Computed values

Crystal  Symmetry  Theory  Remark  Alloy formation enthalpy from the P-3 parent compounds TeP2O6F2 and TeP2O6Cl2 [meV atom⁻¹]
TeP2O6ClF  P3  r2SCAN+rVV10  doubtful: the cell and its end members may not have kept one structure  1.749